Calculations on a surface Cu atom (bonded to 8 Cu, and to N of the adsorbate; 0.1 Å above the adsorbate-free surface's top heavy atom; one of 2 alike) beside intact adsorbed NH2 on bare Cu(100) slab (adsorbed at a surface density of 0.99 × 10¹⁴ per cm²) with r2SCAN on r2SCAN+rVV10 geometries yield a ground-state QTAIM charge of Cu of 0.22 e and a QTAIM charge of Cu in the presence of the core hole, including the hole's charge of 0.70 e.